First-principles data

According to r2SCAN meta-GGA, a Ga atom (bonded to 4 O; 3.23 Å from the defect) at interstitial H (charge -1; as a hydroxyl; nearest metals Zn at 2.4 Å, In at 2.6 Å, In at 3.0 Å, Ga at 3.2 Å and Ga at 3.2 Å) in amorphous InGaZnO4 with a low mass density of 5.24 g cm⁻³ (remark: such values missed their lab check; a learned potential made the glass; metals trap two of the electrons, and in HSE06 such forms are almost never as stable as charge +1; includes a lasting rearrangement of the glass) has a quadrupole coupling C_Q of ⁷¹Ga of -21.5 MHz and a field-gradient asymmetry η of 0.76. According to r2SCAN meta-GGA, a Ga atom (bonded to 5 O; to 6 O without the defect; 3.85 Å from the defect) at interstitial H (charge -1; as a hydroxyl; nearest metals Zn at 2.4 Å, In at 2.7 Å, Ga at 2.7 Å, Zn at 2.7 Å and In at 2.8 Å) in amorphous In-Ga-Zn oxide (In:Ga:Zn = 1:3:2) (remark: such values missed their lab check; a learned potential made the glass; metals trap two of the electrons, and in HSE06 such forms are almost never as stable as charge +1; includes a lasting rearrangement of the glass) has a quadrupole coupling C_Q of ⁷¹Ga of 22.4 MHz and a field-gradient asymmetry η of 0.62. At the HSE06 on r²SCAN geometries level, a Ga atom (bonded to 4 O at 1.85 to 1.89 Å) in amorphous mixed oxide of indium, gallium and zinc in the atomic proportions 1:2:1 (pristine, quenched model 2) (remark: such values missed their lab check; a learned potential made the glass) shows a quadrupole coupling C_Q of ⁷¹Ga of 14.7 MHz. According to LAK on r²SCAN geometries, a Ga atom (bonded to 4 O; 2.85 Å from the defect) at interstitial H (charge +1; as a hydroxyl; nearest metals Ga at 2.3 Å, Ga at 2.3 Å, Ga at 2.5 Å, Ga at 2.9 Å and In at 3.2 Å) in indium gallium oxide (amorphous, 1 In per 1 Ga) (remark: such values missed their lab check; a learned potential made the glass) has a quadrupole coupling C_Q of ⁷¹Ga of -16.0 MHz. At the LAK on r²SCAN geometries level, a Ga atom (with a share of the trapped electrons; neighbours O at 1.90, 1.94 and 1.99 Å; nearest metal Ga at 2.46 Å; 1.87 Å from the defect) at an O vacancy (charge 0; the missing O was bonded to 3 Ga; nearest metals Ga at 1.7 Å, Ga at 1.9 Å, Ga at 3.1 Å, Ga at 3.2 Å and Ga at 3.7 Å) in Ga2O3 with an amorphous structure (remark: such values missed their lab check; a learned potential made the glass; includes a lasting rearrangement of the glass; the sign means little, as η is near 1) shows a quadrupole coupling C_Q of ⁷¹Ga of -27.7 MHz and a field-gradient asymmetry η of 0.99. At the HSE06 on r²SCAN geometries level, a Ga atom (bonded to 4 O; to 6 O without the defect; 2.00 Å from the defect) at an O vacancy (charge +2; the missing O was bonded to 2 In and 2 Ga; nearest metals Ga at 2.0 Å, In at 2.4 Å, In at 3.0 Å, Ga at 3.1 Å and In at 3.3 Å) in indium gallium oxide (amorphous, 1 In per 5 Ga) (remark: such values missed their lab check; a learned potential made the glass; includes a lasting rearrangement of the glass) shows a quadrupole coupling C_Q of ⁷¹Ga of -40.4 MHz.